Computed values

Compound; Symmetry; System; Functional; Remark; Work function [eV]
Sc2InS; -; (11-20) film, about 9 Å thick (on the ordered crystal's own axes), with Se for the outermost S; DFT (PBEsol); -; 3.1
Ga2MoNb2; P4/mbm, no. 127; (101) facet, 6.2 Å film; r2SCAN meta-GGA; -; 3.9
Pt2Mg5Ba; Immm, no. 71; (010) facet, 4.1 Å film; DFT (PBEsol); -; 3.1
TaCo4Al5; P4/mmm; (101) surface, 11.1 Å film; DFT-LDA; -; 4.3
MnCr5; -; (100)-oriented film, about 13 Å thick ({100} on the underlying cubic axes); r2SCAN meta-GGA; doubtful; 3.7
Zn2IrMg; I4/mmm, no. 139; (100) facet, 7.6 Å film; DFT-LDA; -; 3.8
MnTe2; P-3m1, no. 164; 2D slab, 2 layers; r2SCAN+rVV10; -; 5.0
Al6GaAg2; C2/m, no. 12; (100) facet, 16.9 Å film; DFT (PBEsol); -; 4.1